Simulation summary

crystal, symmetry, system, functional, work function Φ [eV]
FePd (iron palladium), R-3m, "(10-10) surface plane, 4.6 Å thick", DFT (PBEsol), 4.71
MoWTe4, Pm, "isolated sheet, 2-layer slab", DFT (PBE), 4.40
AlRu2Ta, P4/mmm, "(110) surface plane, 6.5 Å thick", DFT (PBEsol), 4.76
Sb2Se3 (antimony selenide), -, "As-for-Se substitution (As(Se)) (site 2 of 3) in a sheet, 5.56% As-doped", DFT-LDA, 5.05